Calculated properties

With transition-state theory on r2SCAN+rVV10, we obtain for one He atom on freestanding N-doped porous graphene (one C₆ ring removed, N substituting for the 6 rim atoms) (remark: not checked against measurements; rough, by a factor of ten or more; no tunnelling) a log10 of the through-sheet barrier-crossing rate (s⁻¹ per pore, from the gas phase at 1 bar, 25 °C) of 6.2, a log10(A/s⁻¹) for barrier crossing through the sheet, per pore, from the gas at 1 bar and 25 °C of 7.3, a log10 of the through-sheet barrier-crossing rate (s⁻¹ per pore, from the gas phase at 1 bar, 400 °C) of 7.0 and a log10(A/s⁻¹) for barrier crossing through the sheet, per pore, from the gas at 1 bar and 400 °C of 7.5.
With transition-state theory on rev-vdW-DF2 on r2SCAN+rVV10 geometries, we obtain for a single CO molecule on suspended graphene with a one-ring hexavacancy whose 6 edge carbons are substituted by oxygen (remark: not checked against measurements; rough, by a factor of ten or more; no tunnelling) a log10 of the through-sheet barrier-crossing rate (s⁻¹ per pore, from the gas phase at 1 bar, 25 °C) of 2.7 and a log10 of the through-sheet barrier-crossing rate (s⁻¹ per pore, from the gas phase at 1 bar, 400 °C) of 4.3.
With transition-state theory on HSE06-D3(BJ) on r2SCAN+rVV10 geometries, we obtain for one HCl molecule on free-standing monolayer h-BN with a ten-atom hole (two fused rings) whose 8 rim atoms each carry one H (the relaxed defect's two sides differ, and one is called the upper) (remark: not checked against measurements; rough, by a factor of ten or more; no tunnelling) a log10 of the through-sheet barrier-crossing rate (s⁻¹ per pore, from the gas phase at 1 bar, 25 °C) of -0.3 and a log10 of the through-sheet barrier-crossing rate (s⁻¹ per pore, from the gas phase at 1 bar, 400 °C) of 3.1.
Calculations on one Ar atom on free-standing monolayer h-BN with a six-atom hole (one ring) whose 6 rim atoms each carry one H with transition-state theory on r2SCAN+rVV10 (remark: not checked against measurements; rough, by a factor of ten or more; no tunnelling) yield a log10 of the through-sheet barrier-crossing rate (s⁻¹ per pore, from the gas phase at 1 bar, 25 °C) of -22.1, a log10(A/s⁻¹) for barrier crossing through the sheet, per pore, from the gas at 1 bar and 25 °C of 5.8, a log10 of the through-sheet barrier-crossing rate (s⁻¹ per pore, from the gas phase at 1 bar, 400 °C) of -6.4 and a log10(A/s⁻¹) for barrier crossing through the sheet, per pore, from the gas at 1 bar and 400 °C of 6.0.
With transition-state theory on r2SCAN+rVV10, we obtain for one He atom on free-standing monolayer h-BN with a single B vacancy (remark: not checked against measurements; rough, by a factor of ten or more; no tunnelling) a log10 of the through-sheet barrier-crossing rate (s⁻¹ per pore, from the gas phase at 1 bar, 25 °C) of -24.8, a log10(A/s⁻¹) for barrier crossing through the sheet, per pore, from the gas at 1 bar and 25 °C of 6.0, a log10 of the through-sheet barrier-crossing rate (s⁻¹ per pore, from the gas phase at 1 bar, 400 °C) of -7.2 and a log10(A/s⁻¹) for barrier crossing through the sheet, per pore, from the gas at 1 bar and 400 °C of 6.4.
Calculations on a single HCl molecule interacting with a perfect freestanding hexagonal SiO₂ bilayer with transition-state theory on r2SCAN+rVV10 (remark: not checked against measurements; rough, by a factor of ten or more; no tunnelling) yield a log10 of the through-sheet barrier-crossing rate (s⁻¹ per pore, from the gas phase at 1 bar, 25 °C) of -19.0, a log10(A/s⁻¹) for barrier crossing through the sheet, per pore, from the gas at 1 bar and 25 °C of 3.9, a log10 of the through-sheet barrier-crossing rate (s⁻¹ per pore, from the gas phase at 1 bar, 400 °C) of -5.6 and a log10(A/s⁻¹) for barrier crossing through the sheet, per pore, from the gas at 1 bar and 400 °C of 4.5.